[r2SCAN with semicore states] amorphous InGaZnO4 of low density (4.75 g/cm³), O atom (bonded to 2 In, 1 Ga and 1 Zn at 1.92 to 2.25 Å), defect-free, quenched sample 4 (remark: such values missed their lab check; a learned potential made the glass): ¹⁷O quadrupolar coupling constant C_Q = 2.48 MHz